First-principles data

Task: estimate the PBEsol result for a Si-site vacancy in scandium monosilicide (ScSi) (space group Cmcm) (remark: the same calculation in r2SCAN missed its lab check on diffusion in compounds; a lower path may exist).
Answer: migration barrier along the a axis 3.98 eV, diffusion activation energy Q along the a axis, defect formation plus migration, stoichiometric composition at 300 °C 6.25 eV, Em along b 4.08 eV and activation energy for diffusion along b (formation + migration), stoichiometric crystal at 300 °C 6.35 eV

Q: What does HSE06 give for Cᵢ diffusion in zircon-type hafnium(IV) silicate (path: the lowest for long-range travel along one line, charge -2) (remark: not checked against measurements)?
A: The migration barrier is 1.42 eV.

Task: estimate the r2SCAN result for a Sc-site vacancy in scandium trialuminide (Al₃Sc) (space group Pm3̄m) (remark: this method missed its lab check on diffusion in compounds; a lower path may exist).
Answer: migration barrier 3.88 eV and activation enthalpy of diffusion, ΔHf + ΔHm, at stoichiometry and 300 °C 5.15 eV

Q: What does r2SCAN give for vacancy-assisted diffusion of substitutional Cl on O sites in monoclinic zirconium(IV) oxide (space group P2₁/c) (path: the lowest for long-range travel within one plane, charge +1) (remark: not checked against measurements)?
A: The migration barrier is 2.45 eV.

Q: What does RPBE on r2SCAN geometries give for W diffusion via vacancies in titanium carbosilicide (Ti₃SiC₂) (space group P6₃/mmc) (substituting for Si, as a complex with a vacant Si site) (remark: not checked against measurements; activation energies built on it missed their lab check)?
A: The migration barrier within the (001) plane is 1.06 eV and the energy of the highest solute–vacancy exchange transition state above the lowest-energy solute–vacancy pair is 1.06 eV.

Q: What does RPBE on r2SCAN geometries give for W diffusion via vacancies in RuTi (space group Pm3̄m) (substituting for Ru, as a complex with a vacant Ru site) (remark: not checked against measurements; an upper bound; activation energies built on it missed their lab check)?
A: The migration barrier in all three dimensions is 3.94 eV and the energy of the highest solute–vacancy exchange transition state above the lowest-energy solute–vacancy pair is 3.50 eV.

Q: What does HSE06 give for Pᵢ diffusion in zincblende Si₀.₅Ge₀.₅ (space group F4̄3m) (an ordered alloy, path: the lowest for long-range travel, charge +1) (remark: not checked against measurements)?
A: The migration barrier is 0.48 eV.

Task: estimate the PBEsol result for interstitial Sc in ScAl (space group Pm-3m) (remark: the same calculation in r2SCAN missed its lab check on diffusion in compounds; its lowest form is Sc on Al's site plus Al interstitial; a lower path may exist).
Answer: migration barrier 1.06 eV, activation enthalpy of diffusion, ΔHf + ΔHm, at stoichiometry and 300 °C 4.93 eV and migration barrier relative to the lowest metastable state along the path 0.83 eV

Task: estimate the optB86b-vdW on r2SCAN geometries result for Siᵢ diffusion in AlCTi₂ (space group P6₃/mmc) (remark: not checked against measurements).
Answer: migration barrier within the (001) plane 0.23 eV, Em (3D), upper bound 6.30 eV and dissolution energy of Si at the rate-limiting saddle point (reference: bulk silicon) 0.32 eV

Task: estimate the PBEsol result for Si vacancy in Mo5Si3 (space group I4/mcm) (remark: the same calculation in r2SCAN missed its lab check on diffusion in compounds; a lower path may exist).
Answer: migration barrier in the basal plane 5.73 eV and Ea for diffusion in the a–b plane, formation energy included, stoichiometric material at 300 °C 7.41 eV

Task: estimate the r2SCAN result for W migration by the vacancy mechanism in HfO2 (space group Pca21) (path: the lowest for long-range travel along one line, on Hf's site, paired with a vacancy of Hf, charge -2) (remark: not checked against measurements).
Answer: migration barrier 2.92 eV

Task: estimate the HSE06 result for Siᵢ diffusion in zincblende indium monophosphide (path: the lowest for long-range travel, charge +2).
Answer: migration barrier 1.30 eV

Q: What does r2SCAN give for Ptᵢ diffusion in α-quartz silicon(IV) oxide (space group P3₂21) (path: the lowest for long-range travel along one line, charge 0) (remark: not checked against measurements)?
A: The migration barrier is 0.47 eV.

Q: What does r2SCAN give for the Al self-interstitial in Al₅Mo (space group R3̄c) (remark: this method missed its lab check on diffusion in compounds; a lower path may exist)?
A: The c-axis migration barrier is 0.52 eV and the c-axis diffusion activation energy Q, E_f + Em, stoichiometric composition at 300 °C is 5.16 eV.

Q: What does r2SCAN give for diffusion of the pair of substitutional Ge and a vacancy on Si sites in bulk diamond-cubic Si (in the 0 charge state) (remark: not checked against measurements)?
A: The migration energy is 0.52 eV.

Task: estimate the r2SCAN result for Liᵢ diffusion in tungsten silicide (WSi₂) (space group I4/mmm) (remark: not checked against measurements).
Answer: migration barrier within the (001) plane 2.31 eV and Em (3D), upper bound 3.31 eV

Q: What does r2SCAN give for Niᵢ diffusion in 4H-carborundum (path: the lowest for long-range travel within one plane, charge 0) (remark: not checked against measurements)?
A: The migration barrier is 1.80 eV, the migration volume (positive if pressure raises the barrier) is 5.0 Å^3, the dE_m/dε for in-plane biaxial strain, (001) plane (ε > 0 in tension) is -52 meV/%, the lowest (signed) strain coefficient of the migration energy among orientations, under uniaxial tension along [100] is -68 meV/% and the max. dE_m/dε over orientations (uniaxial stress ∥ [100], tensile ε > 0) is 2 meV/%.

Task: estimate the PBEsol result for diffusion of the Ti self-interstitial along the (131) twin boundary in C54 TiSi2 (a < b < c) (remark: not checked against measurements; a path might leave an antisite behind).
Answer: ΔEm ([101̄]) 1.62 eV

Q: What does r2SCAN give for Ru migration by the interstitial mechanism in Nb4N3 (space group I4/mmm) (remark: not checked against measurements)?
A: The migration barrier in all three dimensions is 3.16 eV and the dissolution energy of Ru at the rate-limiting saddle point (reference: bulk ruthenium) is 8.42 eV.

Q: What does PBEsol give for diffusion of the O self-interstitial along the (10-14) twin boundary in corundum Al2O3 (charge -2) (remark: not checked against measurements; no finite-size charge correction; the two grains differ in potential)?
A: The ΔEm ([1̄21̄0]) is 1.62 eV, the ΔEm ([2̄021]) is 1.12 eV and the migration barrier along the easiest direction, referenced to bulk is 0.62 eV.

Task: estimate the r2SCAN result for diffusion of the Ru self-interstitial along the Σ7 (321)[-111] symmetric tilt grain boundary in CsCl-type RuAl (remark: not checked against measurements).
Answer: ΔEm ([1̄11]) 0.41 eV

Q: What does r2SCAN give for W adatom on W(310) (bcc) (ideal truncation of the bulk crystal) (remark: this method missed its lab check)?
A: The migration energy Em for motion along [001] is 2.08 eV, the Ea (E_f + Em) for diffusion along [001] is 2.41 eV, the migration barrier perpendicular to [001] is 2.95 eV and the activation energy Q for diffusion across the [001] direction, including formation and migration is 3.27 eV.

Q: What does PBEsol give for Mo vacancy pair in molybdenum (Mo) (space group Im3̄m) (remark: the same calculation in r2SCAN missed its lab check on diffusion in compounds, but not in pure metals)?
A: The migration barrier is 1.22 eV and the activation energy for diffusion, including defect formation and migration is 7.19 eV.

Q: What does RPBE on r2SCAN geometries give for Ag diffusion via vacancies in nickel monoaluminide (NiAl) (space group Pm3̄m) (substituting for Al, as a complex with a vacant Al site) (remark: not checked against measurements; activation energies built on it missed their lab check)?
A: The migration barrier in all three dimensions is 1.96 eV and the energy of the highest solute–vacancy exchange transition state above the lowest-energy solute–vacancy pair is 1.96 eV.

Q: What does RPBE on r2SCAN geometries give for Mn diffusion via vacancies in tantalum heminitride (Ta₂N) (space group P3̄1m) (substituting for Ta, as a complex with a vacant Ta site) (remark: not checked against measurements; activation energies built on it missed their lab check)?
A: The migration barrier within the (001) plane is 3.07 eV, the Em (3D), upper bound is 3.48 eV and the energy of the highest solute–vacancy exchange transition state above the lowest-energy solute–vacancy pair is 1.81 eV.

Task: estimate the r2SCAN result for a Zr-site vacancy in AlZr₃ (space group Pm3̄m) (remark: this method missed its lab check on diffusion in compounds).
Answer: migration barrier 1.06 eV and activation enthalpy of diffusion, ΔHf + ΔHm, at stoichiometry and 300 °C 3.21 eV

Q: What does RPBE on r2SCAN geometries give for Coᵢ diffusion in elemental tantalum (Ta) (space group P4₂/mnm) (remark: not checked against measurements; activation energies built on it missed their lab check)?
A: The migration barrier in all three dimensions is 1.07 eV.

Task: estimate the PBEsol result for Bᵢ diffusion in α-germanium (path: the lowest for long-range travel, charge +1).
Answer: migration barrier 0.50 eV

Q: What does PBEsol give for diffusion of the Ni self-interstitial along the (101) twin boundary in MnP-type NiSi (remark: not checked against measurements; a path might leave an antisite behind)?
A: The ΔEm ([1̄01]) is 2.03 eV, the migration barrier along the easiest direction, referenced to bulk is -1.80 eV and the migration barrier in the easiest direction minus the bulk's, plus the segregation energy is -3.33 eV.

Q: What does RPBE give for complex of one Os atom on an Al site and one Al vacancy in AlOs (space group Pm3̄m) (remark: the same calculation in r2SCAN missed its lab check on diffusion in compounds; its lowest form is Os vacancy plus 2 × Os on Al's site; a lower path may exist; uses lower magnetic states in which it wasn't relaxed)?
A: The migration barrier is 3.01 eV, the activation enthalpy of diffusion, ΔHf + ΔHm, at stoichiometry and 300 °C is 5.04 eV and the transition-state energy referenced to the unreconstructed defect is 1.27 eV.

Q: What does r2SCAN give for Ru diffusion via vacancies in rhenium (Re) (space group P6₃/mmc) (substituting for Re, as a complex with a vacant Re site) (remark: not checked against measurements)?
A: The migration barrier in all three dimensions is 1.93 eV, the energy of the highest solute–vacancy exchange transition state above the lowest-energy solute–vacancy pair is 1.93 eV and the solute–vacancy binding enthalpy at 0 K (positive when the pair is bound) is 0.03 eV.

Q: What does r2SCAN give for diffusion of the Si self-interstitial along the Σ9 (221)[1-10] symmetric tilt grain boundary in fluorite CoSi2 (remark: not checked against measurements)?
A: The ΔEm ([11̄0]) is 0.73 eV.